| formula | space group | system | theory | remark | formation enthalpy [eV] |
|---|---|---|---|---|---|
| Ag2In2GeO6 | C2/m | neutral In vacancy, 33-atom cell, from the pure elements | r2SCAN meta-GGA | - | 7.2 |
| orthorhombic W$_3$Mo$_5$N$_4$ | No. 25 | neutral Mo monovacancy (VMo) (site 2 of 5), 24-atom cell, from the pure elements | r2SCAN-L | doubtful: it includes the strain energy of another functional's geometry | 1.0 |
| trigonal PdPtSb$_2$ | No. 164 | neutral Pd-on-Sb antisite defect (PdSb), 36-atom cell, from the pure elements | HSE06 hybrid DFT | doubtful: it includes the strain energy of another functional's geometry | 1.0 |
| trigonal ZrNb$_3$CN$_3$ | No. 156 | neutral C monovacancy (VC), 32-atom cell, from the pure elements | GGA-PBEsol | - | 1.4 |
| monoclinic KLaSiSe$_4$ | No. 4 | neutral Se-on-Si antisite defect (SeSi), 28-atom cell, from the pure elements | GGA-PBEsol | - | 3.0 |
| orthorhombic Au$_5$Ag$_6$Cu | No. 71 | neutral Au monovacancy (VAu) (site 3 of 3), 36-atom cell, from the pure elements | r2SCAN+SOC | - | 1.1 |
| orthorhombic MgCd$_2$Hg$_2$S$_5$ | No. 44 | neutral Cd monovacancy (VCd) (site 2 of 2), 30-atom cell, from the pure elements | MACE-MPA-0 (machine-learned potential) | - | 3.1 |
| monoclinic ScInGa$_2$N$_4$ | No. 12 | neutral Ga monovacancy (VGa), 32-atom cell, from the pure elements | PET-OMat-S (machine-learned potential) | - | 4.4 |
| CsSc3Cu2Te6 | C2/m | neutral Cu-on-Sc antisite (6-fold site), 36-atom cell, from the pure elements | SCAN+rVV10 | doubtful: it includes the strain energy of another functional's geometry | 4.5 |
| CaTlSbCl6 | P312 | neutral Cl vacancy, 27-atom cell, from the pure elements | GGA-PBEsol | - | 2.9 |
| triclinic Zn$_7$Ga$_3$ | No. 2 | neutral Zn monovacancy (VZn) (site 2 of 4), 30-atom cell, Zn-rich | GGA-PBEsol | doubtful | 0.2 |
| monoclinic YInGeS$_4$ | No. 4 | neutral In-on-Y antisite defect (InY), 28-atom cell, from the pure elements | PET-MAD-S 1.6 (machine-learned potential) | - | 4.6 |
| monoclinic Y$_6$ScAlN$_8$ | No. 10 | neutral N monovacancy (VN) (site 4 of 4), 32-atom cell, from the pure elements | OFR2 | doubtful: it includes the strain energy of another functional's geometry | 4.0 |
| Hf2NbMo3 | R-3m | neutral Nb vacancy, 24-atom cell, from the pure elements | BLYP | doubtful: it includes the strain energy of another functional's geometry | 2.1 |
| cubic RuPdZnGa | No. 216 | neutral Zn-on-Ga antisite defect (ZnGa), 32-atom cell, from the pure elements | PET-OMat-S (machine-learned potential) | - | 0.6 |
| trigonal InGa$_6$AlN$_8$ | No. 156 | neutral Ga monovacancy (VGa) (site 2 of 6), 48-atom cell, from the pure elements | PET-OMat-S (machine-learned potential) | - | 6.5 |
| Hf2Ta3Mo3C8 | P1 | neutral Mo vacancy (site 1 of 3), 32-atom cell, from the pure elements | r2SCAN meta-GGA | - | 2.8 |
| trigonal NbMn$_8$Ru$_3$ | No. 156 | neutral Ru monovacancy (VRu) (next to 12 Mn, 3 Nb and 1 Ru), 36-atom cell, from the pure elements | DFT-LDA | doubtful: it includes the strain energy of another functional's geometry | 3.7 |
| tetragonal Ta$_6$WMo | No. 139 | neutral Mo-on-W antisite defect (MoW), 32-atom cell, from the pure elements | HSE06 hybrid DFT | doubtful: it includes the strain energy of another functional's geometry | -0.3 |
| triclinic Nb$_4$GeSe$_8$ | No. 2 | neutral Se monovacancy (VSe) (site 1 of 4), 26-atom cell, from the pure elements | SevenNet-l3i5 (machine-learned potential) | doubtful: it includes the strain energy of another functional's geometry | 3.0 |
| monoclinic HgZn$_7$Se$_8$ | No. 6 | neutral Zn monovacancy (VZn) (site 7 of 7), 32-atom cell, from the pure elements | r2SCAN+D4 | - | 3.6 |
| MgPt6Pd | Fm-3m | neutral H interstitial, 32-atom cell, from the pure elements | GGA-PBEsol | - | 0.3 |
| trigonal Mg$_3$Y$_3$Pt$_2$Cu | No. 157 | neutral Mg-on-Y antisite defect (MgY), 27-atom cell, from the pure elements | r2SCAN meta-GGA | - | 1.0 |
| monoclinic NaBaScSi$_2$O$_7$ | No. 11 | neutral O monovacancy (VO) (site 4 of 5), 24-atom cell, from the pure elements | HSE06 hybrid DFT | - | 6.0 |